Task: estimate the r2SCAN result for La3Pt3In3H2 [P-62m].
Answer: ΔE_f -0.94 eV/atom

Task: estimate the r2SCAN result for K2H2TeO5 [P-1].
Answer: ΔE_f -1.41 eV/atom